Task: estimate the harmonic transition-state theory on r2SCAN+rVV10//rev-vdW-DF2 result for the reaction ScCp2Cl* → ScCpCl* + (Cp)* on Al/Sc-terminated Al3Sc(111) (remark: the same calculation in rev-vdW-DF2 missed its lab check on barriers; DFT didn't follow the whole path).
Answer: log10 of the forward rate coefficient in s⁻¹ at 200 °C 10.0, log10 of the forward rate coefficient in s⁻¹ at 300 °C 10.4, log10 of the forward rate coefficient in s⁻¹ at 400 °C 10.7, log10 of the site-normalized backward rate constant in s⁻¹ at unit coverages, 300 °C 2.9 and common logarithm of the reaction probability per molecule striking the surface from the gas at 300 °C 0.0

Q: What does r2SCAN+rVV10 give for the reaction Be (adatom) + In (top layer) → Be (top layer) + In (adatom) (an adatom's exchange into the top layer) on clean InP(110) (1.47 nm² cell) (remark: not checked against measurements)?
A: The forward reaction barrier, E_a,fwd is 0.42 eV and the barrier for the reverse reaction is 1.65 eV.

Q: What does PBEsol ΔSCF on r2SCAN+rVV10 geometries give for an S atom (bonded to H and C, and to Ga of the surface) of intact adsorbed EtSH on clean surface of InGaZnO4 in the amorphous phase (adsorbed at a surface density of 0.86 × 10¹⁴ per cm²) (remark: its lab check passed, but had no case like this; one small patch, and a learned potential made the glass; at best metastable, as a reacted form is lower)?
A: The BE(S 2p3/2) relative to E_vac of the surface prior to adsorption (single-line experimental calibration) is 169.41 eV.

Q: What does ωB97X-D3(BJ) give for the pre-abstraction complex for HfI4 + CH3 → HfI3 + CH3I (gas phase) (doublet spin state)?
A: The Hf–I distance (bond broken in the reaction) is 2.66 Å, the Mayer bond order of the Hf–I bond broken in the reaction is 1.22, the C–I distance (bond formed in the reaction) is 3.53 Å and the Mayer bond index of the C-I bond that the reaction creates is 0.00.